First-principles data

Within r2SCAN ΔSCF on HSE06 geometries, a Hf atom (bonded to 6 O at 2.04 to 2.17 Å; 2.1 Å from the defect's centre; 1.6 Å into the monoclinic HfO2 from the interface) at an O vacancy (charge +2; 0.7 Å into the monoclinic HfO2 from the interface) in a stack of interface model of monoclinic HfO₂(001) on a-SiO₂ (remark: atoms' shifts narrowly missed their lab check; one small model of the interface; the frozen core made Hf's shifts 21% too large in test molecules) is found to have a Hf 4f core-level shift relative to the same atom in the defect-free structure of 1.18 eV.
Within PBEsol ΔSCF on HSE06 geometries, a Hf atom (bonded to 6 O at 2.03 to 2.58 Å and 1 N at 2.14 Å; bonded to the added N; 0.8 Å into the orthorhombic Hf0.5Zr0.5O2 from the interface) at an O vacancy with added N (charge +1; 0.6 Å into the orthorhombic Hf0.5Zr0.5O2 from the interface) in a stack of orthorhombic Hf₀.₅Zr₀.₅O₂(100) slab supported on non-crystalline SiO₂ (remark: atoms' shifts narrowly missed their lab check; one small model of the interface; the alloy is an ordered stand-in; includes a wider rearrangement of the stack; the frozen core made Hf's shifts 21% too large in test molecules) is found to have a Hf 4f core-level shift vs. the average line in pristine orthorhombic Hf₀.₅Zr₀.₅O₂ of 0.22 eV, an initial-state part of the Hf 4f shift relative to the mean line inside the orthorhombic Hf₀.₅Zr₀.₅O₂ without the defect of 0.19 eV and a core-hole screening contribution to the Hf 4f BE shift, referenced to the average over interior sites of defect-free o-Hf₀.₅Zr₀.₅O₂ of 0.03 eV.
A Hf atom (bonded to 8 O at 1.99 to 2.49 Å; 2.0 Å from the defect's centre; 5.3 Å into the amorphous HfO2 from the interface) at an O vacancy (charge +2; 3.7 Å into the amorphous HfO2 from the interface) in a stack of amorphous HfO₂/amorphous InGaZnO₄ heterostructure was studied in PBEsol ΔSCF on HSE06 geometries (remark: atoms' shifts narrowly missed their lab check; one small model of the interface; includes a wider rearrangement of the stack; the frozen core made Hf's shifts 21% too large in test molecules), where its Hf 4f core-level shift relative to the same atom in the defect-free structure equals 0.61 eV, its Hf 4f chemical shift due to initial-state effects, relative to the same atom in the defect-free system equals 0.66 eV and its ΔE_B^final(Hf 4f), screening term only, vs. the same atom without the defect equals -0.05 eV.
F on O's site next to La on Hf's site in monoclinic HfO2 (P21/c) (charge -2, on the O site with 3 Hf at 2.04 to 2.14 Å, atom: Hf with 1 F at 2.07 Å and 6 O at 2.11 to 2.29 Å, 2.1 Å from the defect) was studied in PBEsol ΔSCF on r2SCAN geometries (remark: such values missed their lab check, which had only other elements; the frozen core may make Hf's shifts 10 to 20% too large), where its E_B(Hf 4f) − E_B(Hf 4f, perfect crystal) equals -1.12 eV.
Within PBEsol ΔSCF on r2SCAN geometries, a defect pair of a Mg atom occupying a Zr lattice site and a Hf atom occupying a Zr lattice site (Mg_{Zr}–Hf_{Zr}) in m-zirconium dioxide (charge -2, atom: Hf with 7 O at 2.08 to 2.27 Å, part of the defect) (remark: such values missed their lab check, which had only other elements; the frozen core may make Hf's shifts 10 to 20% too large) is found to have a Hf 4f core-level binding energy shift relative to substitutional Hf on the Zr site in charge state 0 of -0.36 eV.
Within LAK ΔSCF on r2SCAN geometries, a Hf atom (bonded to 5 O at 2.07 to 2.72 Å and 1 C at 2.20 Å; bonded to the added C; 2.7 Å into the monoclinic HfO2(001) from the electrode's outer plane) at C on O's site (1.5 Å outside the electrode's outer plane) in a stack of monoclinic HfO2(001) between Ti3AlC(001) electrodes (remark: atoms' shifts narrowly missed their lab check; one small model of the interface; atoms move off their sites; the stack's own moments are left out; without the defect, a final state screened by an electron from the metal, up to 1 eV under the poorly screened one; a final state screened by an electron from the metal, up to 1 eV under the poorly screened one; the frozen core made Hf's shifts 21% too large in test molecules) is found to have a Hf 4f core-level shift relative to the same atom in the defect-free structure of -0.77 eV.
A Hf atom (bonded to 1 H at 1.97 Å and 5 O at 1.99 to 2.26 Å; bonded to the added H; 3.2 Å into the monoclinic HfO2(001) from the electrode's outer plane) at interstitial H (1.8 Å into the monoclinic HfO2(001) from the electrode's outer plane) in a stack of monoclinic HfO2(001) between TaN(001) electrodes was studied in PBEsol ΔSCF on r2SCAN geometries (remark: atoms' shifts narrowly missed their lab check; one small model of the interface; the stack has a lower, rebuilt form; without the defect, a final state screened by an electron from the metal, up to 1 eV under the poorly screened one; a final state screened by an electron from the metal, up to 1 eV under the poorly screened one; the frozen core made Hf's shifts 21% too large in test molecules), where its Hf 4f core-level shift relative to the same atom in the defect-free structure equals 0.13 eV, its Hf 4f chemical shift due to initial-state effects, relative to the same atom in the defect-free system equals 0.05 eV and its ΔE_B^final(Hf 4f), screening term only, vs. the same atom without the defect equals 0.08 eV.